rev-vdW-DF2//r2SCAN+rVV10 gives an inhibitor layer of CF3C2H4SH (bound by CF3C2H4SH + OH* → C3H4SF3* + H2O) on amorphous HfO2 with 6.7 OH per nm² (1.19 nm² cell) (remark: r2SCAN+rVV10 missed its lab check on layers' densities and losses; one patch of a glass that a learned potential made) a reaction energy per added molecule (from 0 to 0.8 per nm²) of -0.10 eV.

RPBE//r2SCAN+rVV10 predicts that an inhibitor layer of (tert-butyl)(dimethylamino)dimethylsilane (bound by SiMe2(tBu)(NMe2) → SiC8H20N* + ½ H2) on clean W(110) surface (1.48 nm² surface unit cell) (remark: r2SCAN+rVV10 missed its lab check on layers' densities and losses; its electronic state is in doubt) has a reaction energy per added molecule (from 0 to 0.7 per nm²) of 0.61 eV.

optB88-vdW//r2SCAN+rVV10 gives an inhibitor layer of benzenethiol (bound by PhSH → C6H5S* + ½ H2) on clean Mo(110) surface (1.54 nm² surface unit cell) (remark: r2SCAN+rVV10 missed its lab check on layers' densities and losses) a reaction energy per added molecule (from 0 to 0.7 per nm²) of -4.33 eV.

optB88-vdW//r2SCAN+rVV10 gives an inhibitor layer of phenylphosphonic acid (bound by PhPO3H2 + OH* → PC6H6O3* + H2O) on methyl-functionalized amorphous SiO$_{2}$ (model of SiOCH) with 2.8 Si-CH$_{3}$/nm² and 1.4 OH/nm² (1.45 nm² surface unit cell) (remark: r2SCAN+rVV10 missed its lab check on layers' densities and losses; another form might fill its gaps; one patch of a glass that a learned potential made; the slab may have a lower form) a reaction energy per added molecule (from 0 to 0.7 per nm²) of -0.62 eV.